Simulation summary

- rutile (titanium dioxide), Ru at the Ti position, charge +1, spin 3/2, about D2h symmetry, nucleus: Ti with 6 O at 1.90 to 2.00 Å, 3.01 Å from the atom with the most spin, mean of 2 alike: DD-PBE0 on HSE06 geometries (remark: hardly checked against measurements for such a metal) ⁴⁷Ti Fermi contact term a_iso -3.69 MHz, ⁴⁷Ti anisotropic hyperfine coupling b (A∥ = a + 2b) -0.47 MHz